DFT results

Q: What does HSE06 give for a neutral Ta-on-Al antisite in Ta4Al3 [P6/mmm] (28-atom cell, Al-rich) (remark: doubtful: it includes the strain energy of another functional's geometry)?
A: The energy of formation is 1.01 eV.

Task: estimate the optB88-vdW result for the (100) surface of KCdAs [P4/nmm] (11.3 Å film) (remark: doubtful: it includes the strain energy of another functional's geometry).
Answer: specific surface energy 0.58 J/m^2

Task: estimate the PET-OMat-S (machine-learned potential) result for tetragonal TiTaMo2 [#99].
Answer: bulk modulus B0 187 GPa

Task: estimate the PBEsol+D3(BJ) result for a (101) slab of tetragonal CuAlSe2 [#84] (film 4.2 angstroms in thickness).
Answer: theoretical energy gap 1.67 eV
In the lab, bulk CuAlSe2 (chalcopyrite, I-42d) shows a band gap of 2.67 eV (298 K).

Task: estimate the HSE06+D3(BJ) result for a sheet of Pt3Sn2SeS9 [Cm] (1 layer) (remark: doubtful).
Answer: electron affinity (EA) 4.57 eV

Q: What does PBEsol give for tetragonal LiCu2TaS4 [#111]?
A: The mean electronic dielectric constant ε∞ is 4.965 and the static refractive index n(0) averaged over directions is 2.228.

Q: What does r²SCAN give for a (100) slab of orthorhombic MgNiIn [#62] (film 12.8 angstroms in thickness)?
A: The electronic DOS in a window of about ±0.2 eV centered on the Fermi energy is 0.593 states/eV per atom.

Q: What does PBEsol give for a neutral In-on-P antisite (site 5 of 6) in InGaAl4P6 [P3m1] (36-atom cell) (remark: doubtful: the moment doesn't fit the electron count, so bands are partly filled on this k-mesh)?
A: The net μ_spin per cell is 1.749 μ_B and the maximum spin magnetic moment on a single atom is 0.228 μ_B.

Task: estimate the PBEsol+D3 result for a (010) slab of orthorhombic InAl2As3 [#31] (film 12.4 angstroms in thickness).
Answer: theoretical energy gap 1.05 eV

Q: What does r²SCAN give for orthorhombic V3WIr4 [#44]?
A: The atomic volume is 14.0 Å3/atom.

Q: What does HSE06 give for a (11-20) slab of rhombohedral LaRuCo2 [#160] (film 6.2 angstroms in thickness)?
A: The work function φ is 3.34 eV.

Q: What does mBEEF give for phosphorus incorporated on the sulfur sublattice (P_S) in monoclinic HfTaS2Se2 [#12] (1-in-12 replacement)?
A: The electronic DOS in a window of about ±0.4 eV centered on the Fermi energy is 0.346 states/eV per atom.

Task: estimate the r²SCAN result for La substituting for Ba (next to 2 Ga and 6 Pt) in Ba3Pt3Ga [P-1] (1 in 12).
Answer: substitution energy -0.56 eV

Q: What does r²SCAN give for a (11-20) slab of trigonal GePbC [#164] (film 5.8 angstroms in thickness)?
A: The theoretical energy gap is 0.00 eV.

Task: estimate the HSE06 result for neutral gallium on the carbon site (Ga_C) in orthorhombic Ti4GaC2 [#63] (42-atom simulation cell, with respect to the elemental phases) (remark: doubtful: it includes the strain energy of another functional's geometry).
Answer: energy of formation 3.93 eV

Q: What does PBEsol give for a (100) slab of tetragonal PrAu2Si2 [#139] (film 8.5 angstroms in thickness) (remark: doubtful: the run may have ended in a false, metastable or unconverged electronic or spin state)?
A: The specific surface energy is 1.33 J/m^2.

Q: What does HSE06 give for Ga substituting for Mg in MgLaNO [Pca21] (1 in 8)?
A: The theoretical widest band gap in the vicinity of the Fermi level is 1.779 eV and the theoretical E_gap (HOMO-LUMO) is 0.000 eV.

Q: What does PBEsol give for a (010) slab of monoclinic ScBiSe3 [#11] (film 3.9 angstroms in thickness)?
A: The IP is 5.64 eV.

Task: estimate the PET-MAD-S 1.6 (machine-learned potential) result for tetragonal Hf4Bi7Sb [#121].
Answer: formation energy from the elements -0.13 eV atom⁻¹

Task: estimate the PBEsol result for cubic MnSb2 [#205].
Answer: atomic volume 22.6 Å3/atom

Q: What does MACE-MPA-0 (machine-learned potential) give for a (101) slab of tetragonal Zr4Mn [#87] (film 8.9 angstroms in thickness)?
A: The specific surface energy is 1.81 J/m^2.

Task: estimate the r²SCAN result for neutral palladium on the rhodium site (Pd_Rh) in tetragonal Fe2RhPd9 [#123] (simulation box of 48 atoms).
Answer: electronic DOS in a window of about ±0.4 eV centered on the Fermi energy 0.868 states/eV per atom, spin polarization near EF -44.78 %, net μ_spin per cell 43.49 μ_B and maximum spin magnetic moment on a single atom 3.594 μ_B

Task: estimate the r2SCAN+SOC result for potassium incorporated on the barium sublattice (K_Ba) (13-fold site) in orthorhombic Ba5GaSi2 [#69] (1-in-20 replacement).
Answer: electronic DOS in a window of about ±0.4 eV centered on the Fermi energy 0.849 states/eV per atom

Q: What does HSE06 give for a (010) slab of orthorhombic LiCNS [#62] (film 7.3 angstroms in thickness) (remark: doubtful: the cells may differ in a second way, such as a distortion that only some of them made, so their differences needn't come from the stated change)?
A: The IP is 7.12 eV.

Task: estimate the r²SCAN result for orthorhombic BaPd2Cd [#59].
Answer: atomic volume 25.6 Å3/atom

Q: What does PBEsol give for carbon incorporated on the nitrogen sublattice (C_N) (site 1 of 8) in tetragonal ZrTiN2 [#99] (C doping level: 12.5%)?
A: The electronic DOS in a window of about ±0.4 eV centered on the Fermi energy is 0.391 states/eV per atom.

Q: What does r²SCAN give for silver incorporated on the zinc sublattice (Ag_Zn) in trigonal CaZnO2 [#152] (1-in-9 replacement)?
A: The substitution energy is 3.63 eV.

Q: What does PBEsol give for CaCd2TeO6 [R3]?
A: The atomic volume is 13.2 Å3/atom.

Q: What does r²SCAN give for the (110) surface of CuGeP2 [I-42d] (5.6 Å film)?
A: The specific surface energy is 1.00 J/m^2.

Task: estimate the HSE06 result for cadmium incorporated on the copper sublattice (Cd_Cu) in tetragonal Pd5AuCu2 [#139] (Cd doping level: 25%).
Answer: electronic DOS in a window of about ±0.4 eV centered on the Fermi energy 0.549 states/eV per atom

Task: estimate the PET-OMAD-S (machine-learned potential) result for the (100) surface of SrScSn [P4/nmm] (7.2 Å film).
Answer: specific surface energy 0.84 J/m^2

Task: estimate the PBEsol result for trigonal TaNb2VC2 [#156].
Answer: formation energy from the elements -0.53 eV atom⁻¹